Simulation summary

We ran DFT (r2SCAN) on zirconium selenide (ZrSe) [Pnma] and found that its formation energy is -1.5 eV per atom. When Y2PdGa10 intermetallic [I4/mmm] is calculated with DFT (r2SCAN), the formation energy is -0.4 eV per atom. We ran DFT (r2SCAN) on gadolinium copper antimonide (Gd3Cu3Sb4) [I-43d] and found that its formation energy is -0.8 eV per atom. When potassium tin chloride (KSn3Cl7) [C2/m] is calculated with r²SCAN+rVV10, the formation energy is -1.4 eV per atom. When Mo2Rh3Ir3 intermetallic [Pm] is calculated with DFT (r2SCAN), the formation energy is -0.3 eV per atom. When lithium manganese oxide (Li2Mn3O7) [P-1] is calculated with r²SCAN+U, the formation energy is -2.0 eV per atom. We ran DFT (r2SCAN) on lanthanum rhodium gold germanide (LaRhAuGe2) [P4/nmm] and found that its formation energy is -0.8 eV per atom. When Mn3Pt12Au intermetallic [P4/mmm] is calculated with DFT (r2SCAN), the formation energy is -0.4 eV per atom. When NbPt8Zn2 [C2/m] is calculated with DFT (r2SCAN), the formation energy is -0.5 eV per atom. When Sc2RhAl intermetallic [P4/mmm] is calculated with DFT (r2SCAN), the formation energy is -0.8 eV per atom. We ran r²SCAN+rVV10 on Rb2TiBr4F2 [I4/mmm] and found that its formation energy is -2.3 eV per atom. We ran DFT (r2SCAN) on bismuth tantalum oxide (Bi3TaO7) [C2221] and found that its formation energy is -1.9 eV per atom. We ran r²SCAN+U on CsCoPuCl6 [C2] and found that its formation energy is -1.9 eV per atom. When yttrium magnesium silicide (YMgSi2) [I41/amd] is calculated with DFT (r2SCAN), the formation energy is -0.5 eV per atom. We ran DFT (r2SCAN) on Ca5MgAu6 [Immm] and found that its formation energy is -0.8 eV per atom. We ran r²SCAN+rVV10 on sodium dysprosium thulium telluride (Na3DyTm2Te6) [C2/m] and found that its formation energy is -1.6 eV per atom.